Computed values

HSE03 run on TaRh2Al (space group P4/mmm, tetragonal) finished: electronic DOS in a window of about ±0.2 eV centered on the Fermi energy = 0.433 states/eV per atom, average Fermi velocity = 6.840 10⁵ m/s
HSE06 run on Pd8ZnIn2(110) surface (space group C2/m, monoclinic), 11.7-Å-thick slab finished: electronic DOS in a window of about ±0.2 eV centered on the Fermi energy = 0.281 states/eV per atom
HSE06 run on LuPtAl(100) surface (space group Pnma, orthorhombic), 10.0-Å-thick slab (remark: doubtful) finished: electronic DOS in a window of about ±0.2 eV centered on the Fermi energy = 0.445 states/eV per atom
r2SCAN run on NbVMo2B4(010) surface (space group Amm2, orthorhombic), 6.3-Å-thick slab finished: electronic DOS in a window of about ±0.2 eV centered on the Fermi energy = 0.594 states/eV per atom
r2SCAN run on Ti2As(001) surface (space group Pnma, orthorhombic), 8.1-Å-thick slab finished: electronic DOS in a window of about ±0.2 eV centered on the Fermi energy = 0.889 states/eV per atom
vdW-DF3-opt2 run on LaNiGe2(110) surface (space group Pnma, orthorhombic), 9.0-Å-thick slab finished: electronic DOS in a window of about ±0.2 eV centered on the Fermi energy = 0.560 states/eV per atom
PBEsol run on cubic V4GaSe8(001) surface, 10.0-Å-thick slab finished: electronic DOS in a window of about ±0.2 eV centered on the Fermi energy = 0.399 states/eV per atom, spin polarization near E_F = 19.23 %, largest single-site spin moment (m_max) = 1.306 μB
LDA run on Nb2WMo (space group F-43m), (110) surface, 9.0 Å film (remark: doubtful) finished: electronic DOS in a window of about ±0.2 eV centered on the Fermi energy = 0.914 states/eV per atom